compound	system	method	remark	binding energy E$_{b}$ of the rhodium 3d5/2 level with respect to the Fermi energy after calibration to one experimental line [eV]	ΔBE(Rh 3d5/2) vs. the substrate peak [eV]	ΔBE_initial(Rh 3d5/2) vs. substrate peak [eV]	screening component of the substrate-referenced rhodium 3d5/2 binding-energy shift [eV]
adsorbate-free Rh(111)	surface Rh atom (bonded to H and 9 Rh, and to Si of the adsorbate; 0.1 Å above the adsorbate-free surface's top heavy atom; one of 3 alike) beside reacted SiH4 (split into SiH (on Rh) and 3 × H (on Rh)), coverage 1.01 per nm²	r2SCAN ΔSCF on r2SCAN+rVV10 geometries	its lab check passed, but had no case like this; other products may be lower	307.07	-0.15	-0.41	0.26